Calculated properties

SiC (F-43m, No. 216), substitutional Ti on the Si site at the (111) extrinsic stacking fault, q = 0
functional: HSE06 on r2SCAN geometries
remark: not checked against measurements
segregation energy at the site closest to the fault plane (negative = bound): -0.084 eV

Ru (P63/mmc, No. 194), silver on the ruthenium sublattice at the γ_us configuration for (10-10) slip by 1/3[-12-10]
functional: PBEsol on r2SCAN geometries
remark: not checked against measurements; the reference site may not be converged
segregation energy at the site closest to the fault plane (negative = bound): -0.563 eV

Cu (Fm-3m, No. 225), Cl_Cu at the (111) intrinsic stacking fault
functional: r²SCAN
remark: not checked against measurements
segregation energy at the site closest to the fault plane (negative = bound): -0.130 eV